Simulation summary

Compound  Symmetry  Case  Theory  Result
Cu3Au-type Rh$_3$Hf  -  -  GGA-PBE  formation energy -0.7 eV/atom
Hg$_2$GeF$_6$  P-1  -  r²SCAN+rVV10  shear modulus 11.3 GPa; Young's modulus 30.3 GPa
Pt$_2$CoO$_3$  C2  -  r²SCAN+U  magnetic moment 0.2 μB/atom
Li$_2$BeN$_4$H$_8$  C2  -  HSE06 hybrid DFT  calculated least direct gap 4.47 eV; density 1.22 g/cm³
OsVSi  P6$_3$/mmc  -  GGA-PBE  formation energy -0.3 eV/atom
InCl$_3$  R-3c  no spin  r2SCAN meta-GGA  volume 25 Å³/atom
MoVFeO$_7$  Cc  -  GGA-PBE  calculated least direct gap 1.46 eV
ScB$_2$C  Cmmm  -  r2SCAN meta-GGA  formation energy -0.6 eV/atom
RuMnMg$_2$Ge$_2$  P4/nmm  -  r2SCAN meta-GGA  magnetic moment 0.0 μB/atom
RbLaEuF6  P-6  -  r2SCAN meta-GGA  density 5.70 g/cm³; energy above competing phases 4 meV/atom; cohesive energy 5.38 eV/atom
YRbCs$_2$I$_6$  Fm-3m  -  r2SCAN meta-GGA  magnetic moment 0.0 μB/atom
CrScTl$_2$F$_6$  I4/mmm  -  r²SCAN+U  calculated least direct gap 0.71 eV